DFT results

Crystal, Case, Functional, Remark, ε(+3/+2) above EV of bixbyite In₂O₃ [eV], ε(+2/-1) above EV of bixbyite In₂O₃ [eV]
nitrogen-decorated oxygen vacancy close to the a-Al₂O₃/bixbyite-In₂O₃(001) interface, "depth in a-Al₂O₃ = 0.1 Å, relative to interface 1", HISS, one site in one model; includes a wider rearrangement of the stack; the same calculation in HSE06 missed its lab check, 2.06, 2.89